First-principles data

[r2SCAN+rVV10] clean (010) face of orthorhombic NiSi (Pnma, shortest axis b), Mg atom (bonded to 5 C, and to 2 Ni and Si of the surface) of intact adsorbed MgCp2, coverage 0.89 per nm² (remark: the thin slab distorts; the surface is metastable, as it has a lower form; partly dissociated, with a bond stretched by over 18%; at best metastable, as a reacted form is lower): shortest Mg–C bond length = 2.35 angstrom, longest Mg-C bond distance = 2.39 angstrom, shortest Mg–Ni bond length to the surface = 2.65 angstrom, maximum Mg–Ni bond distance to the substrate = 2.85 angstrom, r(Mg_ads–Si_surf) = 2.88 angstrom, Δz above the uppermost heavy atom of the adsorbate-free surface = 2.3 angstrom
[r2SCAN+rVV10] dried amorphous SiO2, with strained, exposed Si and 1.4 free OH per nm², Mg atom (in C5H5Mg; bonded to 5 C, and to O of the surface) of reacted MgCp2 (split into C5H5Mg (on O) and C5H5 (on Si)), coverage 0.69 per nm² (remark: one small patch, and a learned potential made the glass; the surface is metastable, as it has a lower form; other products may be lower): shortest Mg–C bond length = 2.28 angstrom, longest Mg-C bond distance = 2.32 angstrom, r(Mg_ads–O_surf) = 1.83 angstrom, Δz above the uppermost heavy atom of the adsorbate-free surface = 0.7 angstrom
[r2SCAN+rVV10] clean NiAl(110), Mg atom (bonded to 5 C, and to 2 Ni and Al of the surface) of intact adsorbed MgCp2, coverage 1.08 per nm² (remark: partly dissociated, with a bond stretched by over 18%): shortest Mg–C bond length = 2.36 angstrom, longest Mg-C bond distance = 2.44 angstrom, shortest Mg–Ni bond length to the surface = 2.65 angstrom, maximum Mg–Ni bond distance to the substrate = 2.87 angstrom, r(Mg_ads–Al_surf) = 2.93 angstrom, Δz above the uppermost heavy atom of the adsorbate-free surface = 2.2 angstrom
[r2SCAN+rVV10] half-monolayer (2×1) phase of O in triply coordinated sites on Mo(110), Mg atom (bonded to 6 C, and to 2 O of the surface) of intact adsorbed MgCp2, coverage 0.89 per nm² (remark: partly dissociated, with a bond stretched by over 18%): shortest Mg–C bond length = 2.34 angstrom, longest Mg-C bond distance = 2.48 angstrom, shortest Mg–O bond length to the surface = 2.05 angstrom, maximum Mg–O bond distance to the substrate = 2.08 angstrom, Δz above the uppermost heavy atom of the adsorbate-free surface = 1.7 angstrom